First-principles data

According to harmonic transition-state theory on optB88-vdW//rev-vdW-DF2, the reaction Al(CH3)I* → AlI* + CH3* on Mo(111) (remark: the same calculation in rev-vdW-DF2 missed its lab check on barriers) has a decadic logarithm of the forward rate coefficient in s⁻¹ at 200 °C of 10.0, a decadic logarithm of the forward rate coefficient in s⁻¹ at 300 °C of 10.6, a decadic logarithm of the forward rate coefficient in s⁻¹ at 400 °C of 11.1 and a 300 °C reverse rate constant per site at unit coverages, log10(k/s⁻¹) of 9.9.
According to PBEsol ΔSCF on r²SCAN+rVV10 geometries, a surface Si atom (bonded to 3 N, and to N of the adsorbate; 0.1 Å below the adsorbate-free surface's top heavy atom) beside the adsorbed product of the step SiMe3(NMe2) → SiMe3* + NMe2* on clean β-Si3N4(0001) slab (coverage 0.67 per nm²) (remark: its lab check passed, but had no case like this; the surface is metastable, as it has a lower form; the product may have lower forms) has a BE(Si 2p3/2) relative to E_vac of the surface prior to adsorption (single-line experimental calibration) of 107.09 eV and a silicon 2p3/2 core-electron binding energy shift (ΔCEBE) from the same level in the substrate of 0.36 eV.
At the PBEsol ΔSCF on r²SCAN+rVV10 geometries level, a C atom (bonded to 3 H and C; 2.4 Å above the adsorbate-free surface's top heavy atom) of intact adsorbed C2H6 on Ru(0001), with a quarter layer of O in hcp hollows (2×2) (coverage 0.99 per nm²) (remark: not checked against measurements) shows a C 1s binding energy shift with respect to C bound to 3 H and another C in gaseous C2H6 (adsorbate-free surface's work function added) of -1.16 eV.
According to B2GP-PLYP-D3(BJ)//ωB97X-D3(BJ), gaseous Pd(CO)4 (name: tetracarbonylpalladium) (remark: not checked against measurements) has an ionization energy without geometry relaxation of 9.27 eV, an adiabatic ionisation energy of 8.49 eV, an adiabatic electron affinity for forming the anion as weakly bound fragments of 0.41 eV and a VDE of the anion (dissociated into weakly bound fragments) of 1.00 eV.
At the HSE06 level, Au at the Ga position (AuGa) in indium gallium zinc oxide [P2/m, monoclinic] (Ga and Zn ordered in rows, charge +1, spin 1/2, about Cs symmetry, nucleus: O with 1 Ga at 1.85 Å, 1 Au at 1.99 Å and 1 Zn at 2.04 Å, 3.42 Å from the atom with the most spin, mean of 2 alike) shows an isotropic part of the ¹⁷O hyperfine tensor of -3.09 MHz, a ¹⁷O anisotropic hfi parameter (A∥ − a)/2 of -9.75 MHz, an integrated spin magnetization in the atom's Voronoi volume of 0.051 electrons, a s-projected spin magnetization within the atom's PAW sphere of 0.001 electrons and an atomic p spin population ρ_p (PAW sphere) of 0.043 electrons.
According to LAK on r²SCAN geometries, a Zn atom (bonded to 4 O; 3.44 Å from the defect) at interstitial H (charge +1; as a hydroxyl; nearest metals In at 2.3 Å, Zn at 2.5 Å, In at 2.6 Å, In at 2.6 Å and In at 2.9 Å) in amorphous indium zinc oxide with an atomic In:Zn ratio of 1:1 (remark: such values missed their lab check; a learned potential made the glass) has a ⁶⁷Zn quadrupolar coupling constant C_Q of 33.0 MHz.
At the r²SCAN ΔSCF on r²SCAN+rVV10 geometries level, a surface Al atom (bonded to 6 Ru and 3 Al, and to Si of the adsorbate; 0.1 Å below the adsorbate-free surface's top heavy atom; one of 2 alike) beside intact adsorbed SiH3 on pristine RuAl (110) facet (coverage 1.00 per nm²) (remark: its lab check passed, but had no case like this; partly dissociated, with a bond stretched by over 18%; at best metastable, as a reacted form is lower) shows an aluminum 2p3/2 core-electron binding energy shift (ΔCEBE) from the same level in the substrate of 0.02 eV, an initial-state part of BE(Al 2p3/2) − BE(substrate Al 2p3/2) of 0.20 eV and an Al 2p3/2 final-state shift vs. the substrate line of -0.18 eV.
At the r²SCAN+rVV10 level, the band of the Si-H stretch of SiH bonded to two Ge and Si (mixed with the Si-H stretch of SiH bonded to three Ge; 2 modes per cell) at the reacting site before the step Si-H* + Hf(NMe2)4 → Si-Hf(NMe2)3* + HNMe2 on hydrogen-terminated Si0.5Ge0.5(100) (2×1 reconstruction, one hydrogen atom at each end of every dimer) (1.2 nm² cell) (remark: one random arrangement of the alloy) shows an average length of the stretching bonds of 1.492 Å, a Cartesian force constant of the bonded pair projected onto the bond axis of 16.2 eV/Å² and a relative contribution of the named vibration to the band of 75 %.
According to r²SCAN-D4//ωB97X-D3(BJ), the gas-phase protolysis RhCp(CO)2 + CH3OH → Rh(CH3O)(CO)2 + CpH (remark: the same calculation in ωB97M-V missed its lab check on transition metals' reaction enthalpies) has a molar reaction enthalpy Δ_rH at T = 298 K of 162.7 kJ/mol.
According to r²SCAN with HSE06 band edges, Mo at the Pb position (MoPb) in ordered PbZr0.5Ti0.5O3 [R3m, rhombohedral] (on the 3a site with 9 O neighbours at a mean 2.77 Å, with the pure elements as reservoirs) (remark: a lower state may be missing; not checked against measurements) has a formation energy (E_F = E_g/2) of 0.46 eV and a most stable charge state with the Fermi level at midgap of 3 e.
At the PBEsol level, symmetric [1-100] tilt GB on the (11-25) plane in hcp Ti (remark: the same calculation in r2SCAN missed its lab check; a lower structure may exist; may depend on the cell's size; the boundary is a wide layer) shows a grain-boundary energy, γ_GB of 0.635 J/m2.
At the rev-vdW-DF2 with HSE06 band edges level, substitutional Ni (NiSi) in diamond cubic elemental silicon [Fd-3m, cubic] (with the pure elements as reservoirs) (remark: not checked against measurements) shows a formation energy (E_F = E_g/2) of 1.52 eV and a most stable charge state with the Fermi level at midgap of 0.00 e.
At the RPBE-D3//r²SCAN+rVV10 level, an atomic H adsorbate on a free-standing single layer of WSe2 (coverage 0.66 per nm²) (remark: not checked against measurements) shows an adsorption energy (negative if bound) of -0.88 eV and an E_ads (vs. ½ H2) of 1.41 eV.
At the HSE06 level, a N–N defect pair (NO–NO) in monoclinic gallia (charge -1, spin 1/2, on the O site with 3 Ga at a mean 1.87 Å and the O site with 3 Ga at a mean 1.87 Å, about C2h symmetry, nucleus: N with 3 Ga at 1.85 to 1.90 Å, part of the defect and with the most spin, mean of 2 alike) (remark: this charge is never the stable one) shows a ¹⁴N HFC principal value A_ii (lowest in magnitude) of 27.6 MHz, a ¹⁴N principal hyperfine coupling constant (middle by magnitude) of 27.6 MHz, a ¹⁴N hyperfine A-tensor eigenvalue with the largest absolute value of 101 MHz and a core contribution to A_iso(¹⁴N) of -24.6 MHz.
At the ωB97X-D3(BJ) level, the gas-phase oxidative addition IrH(CO)3 + H2O → IrH2(OH)(CO)3 shows an internuclear distance R(O-H) of the ruptured bond in the reaction product of 2.57 Å, an O-H Mayer BO (cleaved bond, product) of 0.00, a length of the new iridium–oxygen bond in the reaction product of 2.04 Å, a Mayer's bond order for the new iridium-oxygen bond in the reaction product of 0.74, a length of the new iridium–hydrogen bond in the reaction product of 1.60 Å and a Mayer's bond order for the new iridium-hydrogen bond in the reaction product of 0.83.
At the scalar-relativistic r²SCAN level, an isolated pair of neutral H and Sr atoms (lowest electronic state found, the interaction energy over the bare nuclei's repulsion) (remark: not checked against measurements) shows a screening function χ at an internuclear separation of 1.2 Å of 0.0102, a screening function χ at an internuclear separation of 1.3 Å of 0.00625, a screening function χ at an internuclear separation of 1.4 Å of 0.00291, a screening function χ at an internuclear separation of 1.5 Å of 0.000117 and a screening function χ at an internuclear separation of 1.6 Å of -0.00218.